First-principles data

HSE06 on r2SCAN geometries run on low-density amorphous InGaZnO₄ (4.75 g/cm³), O atom (bonded to 2 In, 1 Ga and 1 Zn; 3.05 Å from the defect) at an O vacancy holding one H (charge -1; as H on metal; the missing O was bonded to 2 In and 1 Ga; nearest metals Ga at 1.7 Å, In at 2.6 Å, Ga at 3.2 Å, Zn at 3.3 Å and In at 3.5 Å) (remark: such values missed their lab check; a learned potential made the glass; it may ionize in a larger cell; metals trap two of the electrons, and in HSE06 such forms are almost never as stable as charge +1) finished: quadrupole coupling C_Q of ¹⁷O = -2.02 MHz